First-principles data

We ran DFT (r2SCAN) on Zr2CuAu3Al2 (space group P3m1) and found that its field gradient Vzz (Cu) is 1.14 ×10²¹ V/m², its field gradient's asymmetry (Cu) is 0.00, its quadrupole coupling size (Cu) is 6.06 MHz and its highest NQR line (Cu) is 3.03 MHz.